## Zr2Ge (P4/nmm), (100) surface, 9.8 Å film
HSE06 results
calculated E_gap: 0.00 eV